Simulation summary

- orthorhombic barium vanadium sulfide (space group No. 20), (110) face, 17.2 Å thick: DFT-r2SCAN electron affinity 3.28 eV
- monoclinic ZrSn<sub>3</sub>S<sub>7</sub>Se (space group No. 6), nanosheet, 2 monolayers: HSE06+D3 electron affinity 5.61 eV
- Li5CuO4 (space group C2/m), (100) surface, 6.7 Å film: DFT-r2SCAN electron affinity 4.62 eV
- orthorhombic MgHgS<sub>2</sub> (space group No. 33), (010) face, 12.2 Å thick: TM electron affinity 4.15 eV
- beryllium nitride, thin film exposing the (10-10) face, roughly 7 Å in thickness, outermost Be sites occupied by Mg: DFT-HSE06 electron affinity 1.89 eV
- tetragonal CdHg<sub>2</sub>Zn<sub>2</sub>Se<sub>5</sub> (space group No. 119), (100) face, 6.3 Å thick: DFT (LDA) electron affinity 4.47 eV
- YInSnBr6 (space group P312), (11-20) surface, 14.8 Å film: DFT-r2SCAN electron affinity 3.08 eV
- LuVO<sub>3</sub> perovskite, (100) face, 5.5 Å thick: DFT-HSE06 electron affinity 2.56 eV
- MgHg3SeTe3 (space group R3m), (11-20) surface, 4.5 Å film: HISS electron affinity 3.51 eV
- trigonal tellurium (space group No. 152), (0001) face, 6.0 Å thick: PBEsol+D3(BJ) electron affinity 5.57 eV; vs experiment: Te (P3121): electron affinity 4.6 eV
- hexagonal MgPbSSe (space group No. 187), (11-20) face, 10.0 Å thick: DFT-HSE06 electron affinity 3.82 eV
- MgMn2F6 (space group R-3), (0001) surface, 20.3 Å film: TM (remark: doubtful: the cell's symmetry or starting geometry may have kept it from a lower structure) electron affinity 4.47 eV
- tetragonal InGaAs<sub>2</sub> (space group No. 115), (100) face, 18.7 Å thick: HISS electron affinity 4.04 eV
- scheelite-type yttrium orthovanadate, (101) face, 13.7 Å thick: DFT-PBEsol electron affinity 3.01 eV
- orthorhombic In<sub>2</sub>Ga<sub>3</sub>As<sub>2</sub>Sb<sub>3</sub> (space group No. 44), (100) face, 8.6 Å thick: DFT-PBEsol electron affinity 4.16 eV
- ScIn4N5 (space group Cm), (010) surface, 5.3 Å film: DFT-HSE06 electron affinity 3.76 eV
- cubic PtSbAs (space group No. 198), (001) face, 6.2 Å thick: rMS-RPBEl electron affinity 4.42 eV
- Ca<sub>2</sub>AgAuAs<sub>2</sub>, thin film exposing the (11-20) face, roughly 9 Å in thickness, outermost Ag sites occupied by Li: DFT-r2SCAN electron affinity 3.08 eV
- monoclinic Ba<sub>4</sub>SiCl<sub>4</sub> (space group No. 12), (110) face, 13.2 Å thick: DFT-r2SCAN electron affinity 1.85 eV
- Ga4P3Sb (space group Cm), (010) surface, 4.0 Å film: HISS+SOC electron affinity 3.48 eV
- PtTe, thin film exposing the (101) face, roughly 14 Å in thickness, outermost Te sites occupied by S: BEEF-vdW electron affinity 5.45 eV
- Zr3TiS4Se4, sheet: DFT-PBEsol electron affinity 5.44 eV
- Ag2 Be1 S4 Sn1 (space group I-42m, tetragonal), (100) face, 10.5-Å-thick slab: DFT-HSE06 electron affinity 4.22 eV
- trigonal SrAg<sub>2</sub>S<sub>2</sub> (space group No. 164), (0001) face, 13.8 Å thick: DFT-r2SCAN electron affinity 3.53 eV